Calculated properties

zinc blende indium monoarsenide, Ar_i by DD-RSH-CAM => shortest Ar–In separation, defect charge 0 2.81 Å